Calculated properties

At the HSE06 level, a (101)-oriented Co1 Ge3 Ti4 surface (space group I4/mcm) (slab thickness = 11.0 Å) (remark: doubtful: it includes the strain energy of another functional's geometry) shows an E_surf of 1.89 J m-2. At the HSE06 level, a (100)-oriented Ba1 Nb2 O8 Sn1 surface (space group C2/m) (slab thickness = 9.0 Å) shows an E_surf of 1.68 J m-2.